DFT results

[r2SCAN] Hf2CuGa3 (space group Cm, No. 8): L* = 74, CIE a* = 2, b* value = -2, chroma C* = 3
[r2SCAN] full-Heusler YPd2Pb: L* = 77, CIE a* = 9, b* value = 26, chroma C* = 28